Task: estimate the r2SCAN+rVV10 result for Mo(CO)6 adsorbed on a full inhibitor layer of benzotriazole (bound by benzotriazole → C6H5N3*; 2.0 per nm²) on clean (110) facet of Mo (cell footprint 1.54 nm²).
Answer: d(O_mol···H_inh), shortest 2.38 Å, z(Mo, precursor) − z(top heavy atom, undisturbed layer) 3.5 Å and net Bader charge on the adsorbed molecule -0.06 e

Q: What does r2SCAN+rVV10 give for Mo(CO)6 adsorbed on a full inhibitor layer of benzotriazole (bound by benzotriazole + NH2* → C6H4N3* + NH3; 3.4 per nm²) on amorphous Si3N4 with 4.3 NH2 and 4.3 NH per nm² (1.16 nm² cell) (remark: one patch of a glass that a learned potential made; the slab has a lower form)?
A: The d(O_mol···H_inh), shortest is 2.50 Å, the z(Mo, precursor) − z(top heavy atom, undisturbed layer) is 1.2 Å and the net Bader charge on the adsorbed molecule is -0.05 e.

Q: What does r2SCAN+rVV10 give for tetraisopropoxohafnium adsorbed on a full inhibitor layer of aniline (bound by aniline → C6H6N* + ½ H2; 5.4 per nm²), less one molecule per cell, on clean (111) facet of Cu (cell footprint 1.48 nm²)?
A: The d(O_mol···H_inh), shortest is 2.35 Å, the z(Hf, precursor) − z(top heavy atom, undisturbed layer) is 3.5 Å and the net Bader charge on the adsorbed molecule is 0.00 e.

Q: What does r2SCAN+rVV10 give for tricarbonyl(trimethylenemethane)ruthenium adsorbed on a full inhibitor layer of isopropanol (bound by iPrOH → C3H7O* + ½ H2; 3.8 per nm²) on clean (0001) facet of Ru (cell footprint 1.57 nm²) (remark: it binds more strongly between the inhibitors)?
A: The d(O_mol···H_inh), shortest is 2.60 Å, the z(Ru, precursor) − z(top heavy atom, undisturbed layer) is 2.8 Å and the net Bader charge on the adsorbed molecule is -0.03 e.

Q: What does r2SCAN+rVV10 give for Mo(CO)6 adsorbed on a full inhibitor layer of thiophene (bound by thiophene → C4H4S*; 2.7 per nm²) on clean (110) facet of W (cell footprint 1.48 nm²)?
A: The d(O_mol···H_inh), shortest is 2.45 Å, the z(Mo, precursor) − z(top heavy atom, undisturbed layer) is 3.3 Å and the net Bader charge on the adsorbed molecule is -0.05 e.

Task: estimate the r2SCAN+rVV10 result for Mo(CO)6 adsorbed on a full inhibitor layer of benzotriazole (bound by benzotriazole + OH* → C6H4N3* + H2O; 2.1 per nm²) on amorphous SiO₂ with 4.1 OH/nm² (cell footprint 1.45 nm²) (remark: one patch of a glass that a learned potential made; the slab has a lower form).
Answer: d(O_mol···H_inh), shortest 2.48 Å, z(Mo, precursor) − z(top heavy atom, undisturbed layer) -0.2 Å and net Bader charge on the adsorbed molecule -0.03 e

Q: What does r2SCAN+rVV10 give for tricarbonyl(1,3-cyclohexadiene)ruthenium adsorbed on a full inhibitor layer of butanal (bound by butanal → C4H7O* + ½ H2; 5.6 per nm²) on bare (100) face of TiN (cell footprint 1.78 nm²) (remark: its electronic state is in doubt)?
A: The d(O_mol···H_inh), shortest is 2.55 Å, the z(Ru, precursor) − z(top heavy atom, undisturbed layer) is 1.3 Å and the net Bader charge on the adsorbed molecule is -0.02 e.

Task: estimate the r2SCAN+rVV10 result for tricarbonyl(trimethylenemethane)ruthenium adsorbed on a full inhibitor layer of aniline (bound by aniline + OH* → C6H6N* + H2O; 4.5 per nm²), less one molecule per cell, on amorphous Al2O3 with 7.2 OH per nm² (1.11 nm² cell) (remark: one patch of a glass that a learned potential made; the slab has a lower form).
Answer: d(O_mol···H_inh), shortest 2.32 Å, z(Ru, precursor) − z(top heavy atom, undisturbed layer) 2.0 Å and net Bader charge on the adsorbed molecule -0.02 e

Task: estimate the r2SCAN+rVV10 result for MoO2Cl2 adsorbed on a full inhibitor layer of 3-hexyne (bound by hexyne → C6H9* + ½ H2; 3.0 per nm²) on clean (111) facet of Pt (cell footprint 1.67 nm²).
Answer: d(O_mol···H_inh), shortest 2.40 Å, z(Mo, precursor) − z(top heavy atom, undisturbed layer) 1.5 Å and net Bader charge on the adsorbed molecule -0.37 e

Q: What does r2SCAN+rVV10 give for tricarbonyl(trimethylenemethane)ruthenium adsorbed on a full inhibitor layer of bis(dimethylamino)dimethylsilane (bound by SiMe2(NMe2)2 + H* → SiC4H12N* + C2H7N; 2.3 per nm²) on hydroxylated m-ZrO₂(-111) with 4.5 bridging OH/nm² (cell footprint 1.33 nm²) (remark: the reference layer relaxed to a lower form)?
A: The d(O_mol···H_inh), shortest is 2.50 Å, the z(Ru, precursor) − z(top heavy atom, undisturbed layer) is 3.1 Å and the net Bader charge on the adsorbed molecule is -0.02 e.

Q: What does r2SCAN+rVV10 give for tricarbonyl(trimethylenemethane)ruthenium adsorbed on a full inhibitor layer of aniline (bound by aniline + OH* → C6H6N* + H2O; 4.2 per nm²) on amorphous HfO₂ with 6.7 OH/nm² (cell footprint 1.19 nm²) (remark: one patch of a glass that a learned potential made)?
A: The d(O_mol···H_inh), shortest is 2.53 Å, the z(Ru, precursor) − z(top heavy atom, undisturbed layer) is 1.3 Å and the net Bader charge on the adsorbed molecule is -0.01 e.